First-principles data

Compound	Space group	Case	Method	Remark	Result
V_O–H complex with a single H in low-density a-InGaZnO₄ (density 5.24 g/cm³)	-	total charge +1, r(H–Ga)₁ = 1.70 Å, r(H–Ga)₂ = 1.78 Å, r(H···O) = 2.74 Å to the nearest O	r²SCAN	a learned potential made the glass; this method's wavenumbers just missed their lab check	highest harmonic wavenumber of H 1559 cm-1; Bader charge of H -0.47 e
molybdenum thermal ALD on Mo(110), precursor MoOF₄, second reactant CH₃CH₂I, third reactant H₂	-	doses: 10 Pa for 2 s then 100 Pa for 10 s then 100 Pa for 10 s, with 5 s purges	a mean-field microkinetic model on RPBE//rev-vdW-DF2 (worse than guessing on published processes)	this model missed its lab check; saturation is unsure, as dense layers rebuild the surface	lowest temperature of the ALD window (scanned from 50 to 400 °C) 250 °C
α-cristobalite SiO2(101) with 4.9 single silanols per nm²	-	reaction O-InMe2* + NH3 → O-InMe(NH2)* + CH4 (co-reactant's ligand exchange; following O-H* + InMe3 → O-InMe2* + CH4; the grafted In is bonded to one O and one OH of the surface), 1.63 nm² cell	r2SCAN+rVV10	-	lower bound on the transition state's imaginary frequency 1051 cm-1
amorphous oxide with a metal composition of In:Ga:Zn = 2:1:2	-	Ga atom (with a share of the trapped electrons; neighbours O at 1.87, 1.87 and 1.97 Å; nearest metal Zn at 2.55 Å; 1.53 Å from the defect) at an O vacancy (charge 0; the missing O was bonded to 1 In, 1 Ga and 1 Zn; nearest metals Ga at 1.5 Å, Zn at 1.6 Å, In at 2.2 Å, Zn at 3.3 Å and Zn at 3.4 Å)	r²SCAN	such values missed their lab check; a learned potential made the glass	quadrupole coupling C_Q of ⁷¹Ga 14.1 MHz; field-gradient asymmetry η 0.34
cleavage of hydrogen from surface-bound H₂O, with OH and H both staying adsorbed, on C54-TiSi₂(111) terminated by silicon	-	-	rev-vdW-DF2	not checked against measurements	reaction energy (each species adsorbed separately) -0.78 eV
polar orthorhombic (Pca21) ZrO₂ with Sn on 3.12% of the cation sites	-	fully relaxed, one Zr₃₁SnO₆₄ special quasirandom structure (SQS), single-domain, x_1 along the long axis and x_3 along P, with P referenced to fluorite	r²SCAN	not checked against measurements	elastic constant C11 328 GPa; elastic constant C22 382 GPa; elastic constant C33 374 GPa; elastic constant C23 121 GPa; elastic constant C13 89 GPa; elastic constant C12 124 GPa
aqueous cleavage of the Hf-N bond of Hf(NH2)3-NHHf(NH2)3 (a cluster model of a nitrogen-rich nitride of Hf) by HF with H3O⁺	-	3 additional explicit water molecules, 1 M preassociated etchant, incoming ligand binds to the metal first	ωB97M-V/C-PCM//B3LYP-D4	this method missed its lab check; the metal has fewer neighbors than in many solids, so may react far more easily than its film; the metal may hold too few waters; ωB97M-V's barriers on metals are below measured ones; forms with a further bridge, which can be much lower, were left out	Gibbs energy barrier at 25 °C (largest rise from the reactants or any minimum reached first) 37.8 kJ/mol; log10 of the Eyring rate per bond in s⁻¹ (25 °C, 1 mol/L of preassociated etchant) 6.2
loss of one H atom from adsorbed CH₃CCHCCH to the Al/Co-terminated CoAl(110) surface, leaving CH₂CCHCCH* and H*	-	-	rev-vdW-DF2	not checked against measurements	reaction energy (each species adsorbed separately) -0.32 eV
I⁺ fragment ion production via e⁻ + TaI₅ → TaI₄ + I⁺ + 2e⁻ in the gas phase	-	-	r2SCAN-D4//ωB97X-D3(BJ)	not checked against measurements; includes a large, rough spin-orbit shift	thermochemical threshold energy at 0 K 12.36 eV
NH adsorbed on bare Cu(111)	-	coverage 1.14 per nm², intact	RPBE	the same calculation in r2SCAN+rVV10 missed its lab check	adsorption energy (negative if bound) -3.31 eV
gas-phase dissociative ionization e⁻ + AlMe2(tBu) → AlMe(tBu)⁺ + CH3 + 2 e⁻	-	-	CCSD(T)//ωB97X-D3(BJ)	not checked against measurements	thermochemical threshold energy at 0 K 9.54 eV
capture of a free electron by vapor-phase Ir(OH)₂ with dissociation to Ir(OH)⁻ + OH	-	-	r2SCAN-D4//ωB97X-D3(BJ)	not checked against measurements; a ground state's spin is unsure	thermochemical threshold energy at 0 K 2.81 eV
gas-phase reaction Pt(CH3)2(cod) → Pt(cyclo[CH2CH2CHCHCH2CHCHCH])(CH3) + CH4	-	cod: 1,5-cyclooctadiene	CCSD(T)//PBE0-D3(BJ)	not checked against measurements	reaction enthalpy at 298 K 99.9 kJ/mol
wurtzite GaN with Be on 25% of the cation sites and Sn on 25% of the cation sites	-	stress-free, one quasi-random Ga24Be12Sn12N48 cell	GGA-PBEsol	not checked against measurements	longitudinal sound speed along c at open circuit 7.45 km/s
amorphous In-Zn-O with In:Zn = 2:1	-	In atom (bonded to 6 O; to 5 O without the defect; 2.55 Å from the defect) at interstitial H (charge -1; as a hydroxyl; nearest metals In at 2.5 Å, In at 2.8 Å, In at 2.8 Å, In at 3.1 Å and In at 3.4 Å)	LAK on r2SCAN geometries	such values missed their lab check, which had only other elements; a learned potential made the glass; metals trap two of the electrons, and in HSE06 such forms are almost never as stable as charge +1; includes a lasting rearrangement of the glass	quadrupole coupling C_Q of ¹¹⁵In 110 MHz
4H-SiC	P6₃mc, #186	substitutional Zn on the Si site, 4H crystal, h site of the Si sublattice, uncharged defects, spin 2S = 2, n_def = 1×10²⁰ cm⁻³, mean over all directions	PBEsol (partly with r2SCAN force constants) + T-matrix and Boltzmann transport	the same calculation in r2SCAN missed its lab check; leaves out scattering by the defect's spin or reorientation; rough, as its electronic state depends on the k-points; sensitive to a small gap between the defect's levels	lattice thermal conductivity at 300 K (with only the defect's mass change) 240 W/(m K); lattice thermal conductivity at 300 K (with only the defect's force-constant change) 224 W/(m K)
F-terminated Si(100)-(2×1) (one F per dimer atom)	-	one impact of a neutral 5 eV Cl atom, incident along the normal, on a line that passes 1.31 Å from Si 2.5 Å below the top and 0.63 Å from Si 3.9 Å below the top, slab at 0 K, depths below the host's highest atom, negative above it	r2SCAN molecular dynamics	one trajectory, not a mean	distance from the projectile to its nearest atom (at 1.3 fs) 3.24 Å; distance from the projectile to its nearest atom (at 13.2 fs) 2.79 Å; distance from the projectile to its nearest atom (at 25.3 fs) 2.43 Å; distance from the projectile to its nearest atom (at 37.6 fs) 2.25 Å; distance from the projectile to its nearest atom (at 50.1 fs) 2.36 Å; distance from the projectile to its nearest atom (at 62.2 fs) 2.71 Å
180-degree domain wall lying in (100) in ferroelectric Pca21 HfO₂	-	with the tetragonal pattern reversed and the polar layers in register, strained across the polar axis by 0% along a and -1.5% along b	r2SCAN+rVV10	-	mean bond length of Hf (inside a domain) 2.137 Å; mean bond length of Hf (at the wall) 2.147 Å; mean bond length of Hf (at the moving wall's transition state) 2.138 Å
clean GaN(0001) with N adatoms, strained by +3.0% in its plane	-	reaction 2 N (adatoms) → N2(g) (desorption of a group V dimer) at two adatoms in neighbouring hollows (bare N and bare N), not counting the cost of moving one adatom there from the 2×2 pattern, 1.11 nm² cell	r2SCAN+rVV10	not checked against measurements; the surface rearranged as it relaxed	reaction energy (to the separated products) 0.03 eV
adsorbed CH₃NCH₂ on silicon-terminated MoSi₂(10-11) (hexagonal polymorph)	-	-	RPBE//rev-vdW-DF2	the same calculation in rev-vdW-DF2 missed its lab check	adsorption energy (negative if bound) -0.94 eV; formation energy (against CH4(g), NH3(g) and H2(g)) 2.38 eV
N on S's site in free-standing monolayer 1T-HfS2	-	-	rev-vdW-DF2	depends on the cell's size; not checked against measurements	formation energy when neutral (from N2 gas and α-S) 1.33 eV
amorphous In-Ga-Zn oxide (In:Ga:Zn = 4:2:3)	-	O atom (neighbours Ga at 1.89 Å (which has 4 O), Zn at 1.98 Å (4 O), Zn at 2.01 Å (4 O), Zn at 2.03 Å (5 O)), defect-free, quenched sample 2, 1 eV broadening, energy scale calibrated to ZnO's measured peak	r2SCAN with half a core hole	not checked against measurements; a learned potential made the glass	peak cross-section of the O K-edge absorption (1st of 3 peaks) 1.11 Mb; peak cross-section of the O K-edge absorption (2nd of 3 peaks) 0.95 Mb; peak cross-section of the O K-edge absorption (3rd of 3 peaks) 0.33 Mb
η2-CuAl	C2/m, #12	-	RPBE	not checked against measurements	ballistic conductance per area (across the (001) plane) 0.616 ×10¹⁵ S/m²; ballistic conductance per area (across the (100) plane) 0.553 ×10¹⁵ S/m²; ballistic conductance per area (across the (010) plane) 0.629 ×10¹⁵ S/m²; ballistic conductance per area (across the (110) plane) 0.629 ×10¹⁵ S/m²; ballistic conductance per area (across the (101) plane) 0.583 ×10¹⁵ S/m²; ballistic conductance per area (across the (011) plane) 0.661 ×10¹⁵ S/m²
Ce adatom on Ag(111)	-	-	GGA-PBEsol	the same calculation in r2SCAN+rVV10 missed its lab check on metal adatoms	adsorption energy from the free atom (negative if bound) -3.818 eV
SiGe (space group F-43m) doped with Pb to 1.5×10²¹ cm⁻³ (6.25% substitution of Ge)	-	periodically doped ordered alloy, neutral impurities, r2SCAN cell parameters from before doping, excluding SOC	LAK on r2SCAN geometries	not checked against measurements	shift of the valence band edge on doping (aligned at the host's cores) 0.099 eV; spectral weight kept by the valence band edge 95 %; share of the valence band edge on Pb 6.8 %; shift of the conduction band edge on doping (aligned at the host's cores) -0.003 eV; spectral weight kept by the conduction band edge 96 %; share of the conduction band edge on Pb 4.9 %
hydroxylated α-Al2O3(0001), with 15.3 bridging OH per nm²	-	surface Al atom (bonded to 5 O; 1.4 Å below the adsorbate-free surface's top heavy atom) beside the adsorbed product of the step O-MoCl4* + H2O → O-MoCl3(OH)* + HCl (earlier: MoCl5 binds at O-H and loses Cl as HCl), coverage 0.73 per nm²	r2SCAN ΔSCF on r2SCAN+rVV10 geometries	its lab check passed, but had no case like this; the product may have lower forms	core-level Al 2p3/2 binding-energy shift (relative to the substrate's own line) 0.37 eV; initial-state part of the Al 2p3/2 shift (relative to the substrate's own line) 0.23 eV; final-state (screening) part of the Al 2p3/2 shift (relative to the substrate's own line) 0.14 eV
neutral O atom interacting with a neutral Pd atom in vacuum	-	lowest-energy state found, with respect to the isolated atoms	scalar-relativistic PBE0	not checked against measurements	interaction energy (1.1 Å apart) 24.36 eV; interaction energy (1.2 Å apart) 12.97 eV; interaction energy (1.3 Å apart) 6.050 eV; interaction energy (1.4 Å apart) 1.946 eV; interaction energy (1.5 Å apart) -0.398 eV; interaction energy (1.6 Å apart) -1.648 eV
HN(CH₃)₂* → N(CH₃)₂* + H* on Ru(0001)	-	-	harmonic transition-state theory on RPBE//rev-vdW-DF2	-	log10 of the forward rate constant in s⁻¹ (200 °C) 3.2; log10 of the forward rate constant in s⁻¹ (300 °C) 5.0; log10 of the forward rate constant in s⁻¹ (400 °C) 6.3; log10 of the backward rate constant in s⁻¹ (300 °C, per site at unit coverages) 4.2; log10 of the reaction probability per collision from the gas (300 °C) -8.8
bare MgO (100) substrate	-	surface O atom (bonded to 4 Mg, and to Hf of the adsorbate; 0.4 Å above the adsorbate-free surface's top heavy atom) beside intact adsorbed Hf(NMe2)4, adsorbed at a surface density of 0.71 × 10¹⁴ per cm²	r2SCAN+rVV10	-	shortest bond length O-Mg 2.16 Å; longest bond length O-Mg 2.24 Å; bond length O-Hf (to the adsorbate) 2.23 Å
single Mo adatom on clean TiC(100)	-	-	rev-vdW-DF2	the same calculation in r2SCAN+rVV10 missed its lab check on metal adatoms	adsorption energy from the free atom (negative if bound) -4.151 eV
an adlayer of CH on Ni/Si-terminated NiSi(010) (axes b < a < c)	-	1.16 nm² cell	RPBE//rev-vdW-DF2	not checked against measurements	mean formation energy per adsorbate (0.9 per nm², against CH4(g) and H2(g)) 1.23 eV; mean formation energy per adsorbate (3.5 per nm², against CH4(g) and H2(g)) 1.28 eV; mean formation energy per adsorbate (5.2 per nm², against CH4(g) and H2(g)) 1.48 eV; mean formation energy per adsorbate (6.9 per nm², against CH4(g) and H2(g)) 1.64 eV
the gas-phase dissociative electron attachment e⁻ + HfCp2H → HfCp2⁻ + H	-	-	ωB97M-V//ωB97X-D3(BJ)	not checked against measurements	thermochemical threshold energy at 0 K 3.36 eV